Simulation summary

1. LiB3N in P-3m1, (0001)-oriented surface: r2SCAN meta-GGA surface energy γ 0.68 J/m^2
2. CsLi3Ba3Pt3 in Cmcm, (010) surface: r2SCAN+rVV10 surface energy γ 0.10 J/m^2
3. Mg4As2Te in Fd-3m, (100)-oriented surface: r2SCAN+rVV10 surface energy γ 0.78 J/m^2
4. MnTiN2 in Pna21, (001) surface: r2SCAN meta-GGA (remark: may be polar) surface energy γ 1.71 J/m^2